We ran r²SCAN+D3(BJ) on Al_Sn (site 4 of 4) in ordered SnS1.75Te0.25 [P3m1] (Al doping level: 25%) and found that its length of lattice vector a is 3.664 angstrom, its unit-cell edge length c is 23.28 angstrom, its average distance from the dopant site to its 6 nearest neighbors is 2.430 angstrom and its ΔV/V (per-atom volumes) is -6.282 %.
When TaSiC2 [P3m1] is calculated with DFT (LDA), the length of lattice vector a is 3.183 angstrom and the unit-cell edge length c is 16.39 angstrom.